Calculated properties

Calculations on TaP2Se6 (R3) with r2SCAN+rVV10 yield a layer exfoliation energy of 18.1 meV/Å^2, an exfoliation energy per atom of 69 meV atom⁻¹, a monolayer DOS at E_F of 0.37 per eV per atom, a vacuum level difference between the two sides of the monolayer of 0.23 eV and a monolayer thickness t (top to bottom atomic plane) of 3.28 Å.

With r2SCAN+rVV10 with HSE06 band edges, we obtain for nitrogen on the sulfur site (NS) in wurtzite cadmium monosulfide a zero-phonon line energy E_ZPL for capture of an electron by the defect with charge 0 of 1.59 eV, a reorganization energy for electron capture by the q = 0 defect of 0.19 eV, a free-to-bound emission peak (radiative electron capture, initial q = 0) of 1.40 eV and a luminescence band width at room temperature for capture of an electron by the defect with charge 0 of 0.23 eV.

With r2SCAN, we obtain for the interchange of one Mo atom and one N atom in Mo2N (dimolybdenum nitride) (P63/mmc, No. 194) (charge: 0) (remark: ends as another defect, in which an exchanged atom lies far from the site that it was given) a site-exchange energy for two neighboring atoms of 8.10 eV.

Calculations on the (100) surface of Pd16S7 (I-43m) (ending in S (out of 3 S) over 2 Pd) with r2SCAN yield a WF of 4.96 eV.

Calculations on the (100) surface of Ca2WO5 (C2) (ending in O over Ca, from the bulk band edges) with r2SCAN yield an electron affinity (EA) of 1.75 eV.

With r2SCAN, we obtain for the stannite copper cadmium tin sulphide (102) surface (terminated by 2 S over Cu2CdSn, from the bulk band edges) an electron affinity (EA) of 5.11 eV.

With r2SCAN with HSE06 band edges, we obtain for substitutional Dy on the Sn site in TiSn₃O₈ (#71) (Wyck. 2b, frac. coords. 0 0.5 0.5) (remark: further charges may be stable; 4f levels left out) a charge-state transition level (0/−) referenced to the VBM of 0.54 eV and a charge-state transition level (0/−) under the CBM of 3.22 eV.

With r2SCAN+rVV10, we obtain for the sodium silver iridium bromide NaAg2IrBr8 (P-1, No. 2) an electron affinity of the monolayer of 6.35 eV, a monolayer thickness t (top to bottom atomic plane) of 3.29 Å, an interlayer distance in the bulk crystal of 5.91 Å and a closest atomic contact between neighboring layers of 3.52 Å.

With r2SCAN with HSE06 band edges, we obtain for interstitial F in BaAgSF (P4/nmm) (remark: further charges may be stable) a charge-state transition level (0/−) referenced to the VBM of 0.80 eV and a charge-state transition level (0/−) under the CBM of 1.73 eV.

With HSE06, we obtain for the (10-10) surface of La6FeGe2S14 (P3) (ending in S over S, La, GeS, LaS, S, La, S, S and Fe, from the bulk band edges) an electron affinity (EA) of 3.45 eV.

With r2SCAN, we obtain for the anticotunnite dilithium oxide (100) surface (terminated by Li over Li and 2 O, from the bulk band edges) a VBM depth below vacuum of 3.82 eV.

Calculations on V3IBr7 (Cm, No. 8) with r2SCAN+U+rVV10 yield an atomic volume of 28.1 Å³/atom.

With r2SCAN with HSE06 band edges, we obtain for a hydrogen monovacancy (VH) in beta-sodium tetrahydridoborate (P42/nmc, No. 137) a charge-state transition level (+/0) referenced to the VBM of 4.01 eV, a charge-state transition level (+/0) under the CBM of 3.60 eV and a charge-state transition level (0/−) referenced to the VBM of 5.44 eV.

With HSE06, we obtain for the vacancy–sulfur complex (VP–SP) in GaP (gallium monophosphide) (remark: the host may rearrange around S_P–v_P(0); S_P–v_P(-1) can rearrange into a lower defect; the host may rearrange around S_P–v_P(-1); S_P–v_P can rearrange into a lower defect) a charge-state transition level (0/−) referenced to the VBM of 1.48 eV and a charge-state transition level (0/−) under the CBM of 0.76 eV.

Calculations on the (010) facet of strontium iron tantalum oxide Sr2FeTaO6 (P21/c, No. 14) (terminated by half a plane of O over half a plane of O and Sr2FeTaO2, from the bulk band edges) with r2SCAN+U yield a VBM depth below vacuum of 6.73 eV.

With HSE06, we obtain for the lithium–calcium complex (LiGa–CaGa) in monoclinic gallium sesquioxide a net spin magnetic moment m_s at defect charge 0 of 1 μ_B, a net spin magnetic moment m_s at defect charge -1 of 0 μ_B, a net spin magnetic moment m_s at defect charge -2 of 1 μ_B and a net spin magnetic moment m_s at defect charge -3 of 0 μ_B.

Calculations on magnesium dissolved at low concentration in cubic trivanadium silicide with r2SCAN (remark: it replaces V; with a chemical potential of -0.28 eV for the replaced atom) yield an enthalpy of solution from the pure element of 1.42 eV.

With PBE0, we obtain for the sulfur–fluorine complex (SO–FO) in monoclinic hafnium(IV) oxide (P21/c, No. 14) (remark: F_O–S_O(+5) may not be converged; a level of F_O–S_O may be missing) a pair binding energy (energy cost of separating the pair) for F_O[+] + S_O[4+] ⇌ (F_O–S_O)[5+] of -0.59 eV.

Calculations on an iodine substitutional (IGe) in Ge (germanium) (in the growth limit that most favours this defect) with r2SCAN with HSE06 band edges (remark: further charges may be stable) yield an energy of formation for net charge -3 with the electron chemical potential at the VBM of 7.02 eV.

With r2SCAN, we obtain for the tin–vacancy pair moving on the indium sublattice in InP (indium monophosphide) (q=-2) (remark: this method missed its lab check) a migration barrier in all three dimensions of 1.96 eV.

With r2SCAN with HSE06 band edges, we obtain for molybdenum on the tantalum site (MoTa) in B-ditantalum pentoxide (C2/c, No. 15) an unpaired-electron count n_unp at a net charge of +1 of 0.00, an unpaired-electron count n_unp at a net charge of 0 of 1, an unpaired-electron count n_unp at a net charge of -1 of 2, an unpaired-electron count n_unp at a net charge of -2 of 3 and an unpaired-electron count n_unp at a net charge of -3 of 2.

Calculations on In on Ga's site next to interstitial N in wurtzite GaN (P63mc) with HSE06 (remark: In_Ga–N_i(-1) is lower with its parts further apart; shallow levels aren't counted) yield a most negative stable charge state of -1 e.

With r2SCAN with HSE06 band edges, we obtain for chlorine on the sulfur site (ClS) in cadmium beryllium sulfide Cd3BeS4 (P-43m, No. 215) (remark: further charges may be stable) a charge-state transition level (+/−) referenced to the VBM of 2.62 eV and a charge-state transition level (+/−) under the CBM of 0.14 eV.

With r2SCAN with HSE06 band edges, we obtain for a phosphorus monovacancy (VP) in MgCdSi2P4 (I-4, No. 82) a charge-state transition level (0/−) referenced to the VBM of 1.45 eV and a charge-state transition level (0/−) under the CBM of 0.67 eV.

Calculations on antisite nitrogen on the germanium sublattice (NGe) in Ca4GeN4 (P21/c, No. 14) (in the growth limit that most favours this defect) with r2SCAN with HSE06 band edges yield a defect formation energy at mid-gap of 3.91 eV.

Calculations on fluorine on the selenium site (FSe) in Sc2Se3 (scandium sesquiselenide) (C2/m, No. 12) (Wyckoff 4i, x = 0.26, y = 0, z = 0.75, growth conditions giving the defect its lowest formation energy) with r2SCAN with HSE06 band edges yield an energy of formation for net charge +1 with the electron chemical potential at the VBM of -0.35 eV and an energy of formation for net charge 0 with the electron chemical potential at the VBM of 1.04 eV.

Calculations on a random alloy of LaV0.125Sc0.875O3 (Pnma) with r2SCAN+U yield an average sphere-integrated spin moment magnitude per V atom of 1.52 μ_B.

With r2SCAN, we obtain for the (0001) facet of HoAu3Al7 intermetallic (R-3c, No. 167) (terminated by 3 Al over Au3Al) a WF of 4.34 eV.

With r2SCAN with HSE06 band edges, we obtain for nitrogen on the sulfur site (NS) in Ag2Al2SeS3 (C2, No. 5) (2b site (0, 0.72, 0.5), under growth conditions most favorable to the defect) an energy of formation for net charge +1 with the electron chemical potential at the VBM of 2.76 eV, an energy of formation for net charge 0 with the electron chemical potential at the VBM of 2.63 eV and an energy of formation for net charge -1 with the electron chemical potential at the VBM of 3.47 eV.

With HSE06, we obtain for the (101) facet of scheelite-type potassium tetraoxotechnetate(VII) (terminated by O over O, Tc and O, from the bulk band edges) an electron affinity (EA) of 5.02 eV.

With r2SCAN with HSE06 band edges, we obtain for V on Zn's site in Zn2Ti3O8 (P4332) (remark: further charges may be stable) a ZPL for capture of a valence-band hole (initial charge state +2) of 2.82 eV, a relaxation energy E_rel (hole capture, initial charge +2) of 1.12 eV, an avg. phonon energy (h⁺ capture at q = +2) of 84 meV, a lower-bound estimate of the Huang–Rhys parameter S for hole trapping in charge state +2 of 13.4, a classical barrier for nonradiative hole capture in charge state +2 of 0.65 eV and a peak photon energy emitted if hole capture by the +2 charge state is radiative of 1.70 eV.

With r2SCAN, we obtain for the Ca3SeS2 (10-12) surface (P-3m1, No. 164) (terminated by Ca3SeS2 over Ca3SeS2) a Ca surface-atom displacement along the outward normal, referenced to the slab center of -0.08 Å, a S surface-atom displacement along the outward normal, referenced to the slab center of -0.01 Å and a Se surface-atom displacement along the outward normal, referenced to the slab center of 0.12 Å.